Simulation summary

According to MACE-MPA-0 (machine-learned potential), HfZrRuSi2 [C2/m] has an average volume per atom of 16.8 Å³ per atom.
At the HSE06+BSE level, RbAlSe₂ [C2/c] shows a median optical excitation energy of 6.320 eV.
According to DFT-LDA, a two-dimensional crystal of In₂Ga₄Te₅Se [Cm] (1-layer slab) (remark: doubtful: it includes the strain energy of another functional's geometry) has a formation energy from the elements of -0.27 eV per atom.
At the HISS+SOC level, the SrAg₂S₂(0001) surface [P3̄m1] (13.8-Å-thick slab) shows an ionization energy of 5.32 eV.
At the vdW-DF2 level, a neutral Ni vacancy (next to 4 Fe and 8 Ni) in Fe4Co4Ni5 [I4/m] (26-atom cell, from the pure elements) (remark: doubtful: it includes the strain energy of another functional's geometry) shows a defect formation enthalpy ΔHf of 0.73 eV.
At the PET-OMAD-S (machine-learned potential) level, Sb substituting for Te (site 2 of 2) in Ge4SeTe3 [Cm] (1 in 9) shows a substitution energy E_sub of 0.51 eV.
At the HSE06 hybrid DFT level, Ca2SnGeSe4 [P2/m] shows a theoretical widest DOS gap near the Fermi level EF of 1.498 eV and a theoretical highest occupied to lowest unoccupied eigenvalue gap of 1.498 eV.
According to MACE-MPA-0 (machine-learned potential), HfZr3N2 [Amm2] (remark: without LO-TO splitting) has a top zone-centre optical mode of 463 cm^-1.
At the HSE06 hybrid DFT level, a neutral lanthanum vacancy (V_La) in La₂Ag₃Cu₂ [C2/m] (28-atom supercell, referenced to the pure elements) (remark: doubtful: it includes the strain energy of another functional's geometry) shows a defect formation enthalpy ΔHf of 2.25 eV.
According to r2SCAN meta-GGA, Fe₇InN₂ [Fm3̄m] has a cell length a of 7.691 angstrom.
At the HSE06 hybrid DFT level, the Mg₆Ir₂Ag(112̄0) surface [P3̄m1] (9.1-Å-thick slab) shows a work function Φ of 3.93 eV.
At the r2SCAN-L level, an indium substitutional on tungsten (In_W) in huanzalaite (MgWO₄) (1/4 substitution) shows a cell spin magnetic moment of 3 μB and a largest single-site spin moment (m_max) of 0.669 μB.